| formula | space group | system | method | remark | result |
|---|---|---|---|---|---|
| rhombohedral AlSc2Ga2N5 | #166 | - | r2SCAN meta-GGA | - | density 5.442 g/cm³; mean distance to the nearest neighbour 2.136 Å; lattice constant a 3.051 Å; lattice constant c 37.06 Å; mean distance from the Al site to its 6 nearest neighbours 2.095 Å |
| orthorhombic V2WSi6 | #21 | - | r2SCAN+SOC | - | density of states within about 0.2 eV of the Fermi level 0.431 states/eV per atom |
| trigonal RbNaAg2Te2 | #164 | - | optB88-vdW | - | hole mass (harmonic mean over directions) 0.186 m_e |
| trigonal InAlBAs3 | #156 | - | DFT-LDA | - | bulk modulus 76 GPa |
| orthorhombic Sr3Sn2O7 | #65 | - | DFT (PBEsol) | - | formation energy -2.27 eV/atom |
| tetragonal LiZrBi | #129 | in the ScZrBi lattice | HSEsol | - | calculated band gap 0.00 eV |
| tetragonal Ta3In | #123 | - | r2SCAN meta-GGA | - | lowest optical phonon at the zone centre (negative if imaginary) 110.9 cm⁻¹ |
| trigonal HfMo2C2N | #156 | - | r2SCAN meta-GGA | - | formation energy -0.53 eV/atom |
| AlBP2 | R3m | - | DFT (PBEsol) | without LO-TO splitting | highest zone-center phonon frequency 706 cm-1 |
| hexagonal TaNb2N3 | #194 | - | MACE-MPA-0 (machine-learned potential) | - | volume 10.8 Å³/atom |
| tetragonal CuInSb | #129 | - | OFR2 | - | density of states within about 0.2 eV of the Fermi level 0.398 states/eV per atom |
| Pb2Zn2S3Te | Pm | - | r2SCAN+rVV10 | - | hole mass (harmonic mean over directions) 0.793 m_e |
| cubic ZrRu3B | #221 | - | MS2 | - | formation energy -0.44 eV/atom |
| tetragonal MgCdGe2As4 | #82 | - | DFT (PBEsol) | - | volume 24.8 Å³/atom |
| tetragonal TaRhCoZn | #119 | at 5 GPa | DFT (PBEsol) | - | density of states within about 0.2 eV of the Fermi level 0.362 states/eV per atom; mean Fermi velocity 5.301 10⁵ m/s |
| HfAuCu4 | F-43m | - | MACE-MPA-0 (machine-learned potential) | - | volume 13.9 Å³/atom |